Computed values

amorphous InGaZnO4 (cooled at 270 K/ps), O atom (bonded to 2 In and 2 Zn; 3.19 Å from the defect) at an O vacancy (charge 0; the missing O was bonded to 1 In, 1 Ga and 1 Zn; nearest metals Ga at 1.6 Å, In at 2.4 Å, Zn at 2.5 Å, Zn at 2.8 Å and In at 3.0 Å) by r2SCAN meta-GGA (remark: such values missed their lab check; a learned potential made the glass; it may ionize in a larger cell) → quadrupole coupling C_Q of ¹⁷O -3.15 MHz, field-gradient asymmetry η 0.67
amorphous In-Ga-Zn oxide (In:Ga:Zn = 1:3:6), O atom (of a hydroxyl; neighbours Zn at 1.99 Å (which has 5 O), Zn at 2.00 Å (5 O), Ga at 2.21 Å (5 O); H at 0.989 Å; 0.99 Å from the defect) at interstitial H (charge -1; as a hydroxyl; nearest metals Zn at 2.4 Å, Zn at 2.4 Å, Zn at 2.6 Å, Ga at 2.7 Å and Ga at 2.8 Å) by r2SCAN meta-GGA (remark: such values missed their lab check; a learned potential made the glass; metals trap two of the electrons, and in HSE06 such forms are almost never as stable as charge +1; includes a lasting rearrangement of the glass; the sign means little, as η is near 1) → quadrupole coupling C_Q of ¹⁷O -4.12 MHz, field-gradient asymmetry η 0.96
amorphous oxide with a metal composition of In:Ga:Zn = 4:1:1, O atom (bonded to 3 In and 1 Ga; 3.58 Å from the defect) at an O vacancy (charge 0; the missing O was bonded to 4 In; nearest metals In at 1.6 Å, In at 2.0 Å, In at 2.2 Å, In at 2.6 Å and Ga at 3.7 Å) by HSE06 on r²SCAN geometries (remark: such values missed their lab check; a learned potential made the glass; it may ionize in a larger cell) → quadrupole coupling C_Q of ¹⁷O 2.89 MHz
amorphous oxide with a metal composition of In:Ga:Zn = 2:3:1, O atom (bonded to 2 In and 2 Ga; 2.85 Å from the defect) at interstitial H (charge -1; as H on metal; nearest metals In at 1.8 Å, In at 2.1 Å, Ga at 2.9 Å, In at 3.0 Å and Ga at 3.4 Å) by r2SCAN meta-GGA (remark: such values missed their lab check; a learned potential made the glass; usually not the lowest form at this charge) → quadrupole coupling C_Q of ¹⁷O 3.52 MHz, field-gradient asymmetry η 0.46
amorphous oxide with a metal composition of In:Ga:Zn = 10:1:1, O atom (bonded to 4 In; 3.27 Å from the defect) at interstitial H (charge +1; as a hydroxyl; nearest metals Ga at 2.4 Å, In at 2.6 Å, In at 2.9 Å, In at 3.1 Å and In at 3.3 Å) by LAK on r²SCAN geometries (remark: such values missed their lab check; a learned potential made the glass; includes a lasting rearrangement of the glass; the sign means little, as η is near 1) → quadrupole coupling C_Q of ¹⁷O -1.26 MHz
amorphous oxide with a metal composition of In:Ga:Zn = 1:3:2, O atom (bonded to 1 In and 2 Ga; to 2 In and 2 Ga without the defect; 2.60 Å from the defect) at an O vacancy holding one H (charge +1; as H on metal; the missing O was bonded to 2 In, 1 Ga and 1 Zn; nearest metals In at 2.1 Å, In at 2.2 Å, Ga at 2.2 Å, Zn at 2.6 Å and Zn at 3.6 Å) by HSE06 on r²SCAN geometries (remark: such values missed their lab check; a learned potential made the glass) → quadrupole coupling C_Q of ¹⁷O 5.81 MHz
non-crystalline Ga-Zn oxide of metal composition Ga:Zn = 5:1, O atom (bonded to 2 Ga and 1 Zn; to 3 Ga and 1 Zn without the defect; 2.58 Å from the defect) at an O vacancy holding one H (charge +1; as H on metal; the missing O was bonded to 2 Ga and 2 Zn; nearest metals Ga at 1.9 Å, Zn at 2.0 Å, Zn at 2.3 Å, Ga at 2.4 Å and Ga at 3.2 Å) by HSE06 on r²SCAN geometries (remark: such values missed their lab check; a learned potential made the glass) → quadrupole coupling C_Q of ¹⁷O 5.18 MHz
amorphous In-Zn oxide (In:Zn = 1:3), O atom (bonded to 1 In and 3 Zn; 3.32 Å from the defect) at an O vacancy (charge 0; the missing O was bonded to 2 In and 2 Zn; nearest metals In at 1.7 Å, Zn at 2.3 Å, In at 2.5 Å, Zn at 2.6 Å and Zn at 3.1 Å) by r2SCAN meta-GGA (remark: such values missed their lab check; a learned potential made the glass; it may ionize in a larger cell; includes a lasting rearrangement of the glass) → quadrupole coupling C_Q of ¹⁷O -1.89 MHz, field-gradient asymmetry η 0.66